Calculated properties

Sn₃Ba₅(102) (I4/mcm) / r2SCAN / workfunction 2.5 eV
Ga₃Nb₂Ti₃(101̄2) (P6₃/mcm) / r2SCAN / workfunction 4.3 eV
Ir₇W(110) (Fm3̄m) / r2SCAN / workfunction 4.9 eV
AlRhGe(100) (P2₁/m) / r2SCAN / workfunction 4.6 eV
SnLaO(101) (P4/nmm) / r²SCAN+rVV10 / workfunction 3.3 eV
LuB₁₂ (lutetium dodecaboride) (Fm3̄m), (331)-oriented surface / r²SCAN+rVV10 / workfunction 4.1 eV; vs experiment: LuB12 (phase not stated): work function 4.3 eV (compact sample, effective value at 1900 K, thermionic emission)
CuRh₂Ti(221) (P4/mmm) / r²SCAN+rVV10 / workfunction 4.5 eV
Ga₂Ta₄N(041) (Pbam) / r²SCAN+rVV10 / workfunction 4.2 eV
K2NiF4-type MoSr₂O₄(101) / PBEsol / workfunction 2.4 eV
GaSr₄Sb(111) (Pnma) / r²SCAN+rVV10 / workfunction 2.5 eV
V₄Zn₂O₉(104̄) (P1̄) / r²SCAN+U+rVV10 / workfunction 4.9 eV
Ga₃Fe₇(112̄0) (R3̄m) / r2SCAN / workfunction 4.7 eV